First-principles data

crystal; space group; theory; atomic volume [A^3/atom]
Fe2Ni5; R-3m; r²SCAN; 10.9
ordered Mg0.2Zn0.8O; I4/mmm; HSE; 9.7
TaNbSnO6; Cm; SevenNet-l3i5 (machine-learned potential); 15.0
ordered Mg0.2Zn0.8S0.6Te0.4; R3m; r²SCAN; 23.8
ordered YPt2In0.5Al0.5; P-3m1; GGA-PBEsol; 19.0
Zr2V3Ir; R-3m; r2SCAN+SOC; 16.5
Mg4Au6InHg; P2/m; PET-MAD-S 1.6 (machine-learned potential); 18.3
RhTeS2; R-3m; r²SCAN; 21.2
Fe3AlSi2; P6/mmm; r²SCAN; 13.3
CaZnSbH; R-3m; HSE; 21.2
AgBC4P3N; R3m; GGA-PBEsol; 24.1
ordered Sn0.25Ge0.75SSe; P222; r2SCAN+D3(BJ); 28.4